According to HSE06 on r²SCAN geometries, an O atom (bonded to 1 In, 1 Ga and 1 Zn; 3.68 Å from the defect) at an O vacancy (charge +2; the missing O was bonded to 1 In, 1 Ga and 2 Zn; nearest metals Zn at 1.8 Å, Zn at 1.8 Å, Ga at 2.7 Å, In at 3.0 Å and Zn at 3.0 Å) in a-InGaZnO4 (cooling rate 3 K/ps) (remark: such values missed their lab check; a learned potential made the glass; includes a lasting rearrangement of the glass) has an oxygen-17 quadrupolar coupling C_Q of 2.30 MHz.
According to r²SCAN+rVV10, (2,4-dimethylpentadienyl)(ethylcyclopentadienyl)ruthenium adsorbed on Co(0001), with a full layer of H in fcc hollows (coverage 1.19 per nm², intact) has a slab deformation energy of 0.01 eV, a distortion energy of the adsorbate, E_dist,ads of 0.02 eV, an interaction energy between the deformed adsorbate and the deformed surface of -0.86 eV and an E_ads,nl (nonlocal dispersion part of the adsorption energy) of -0.76 eV.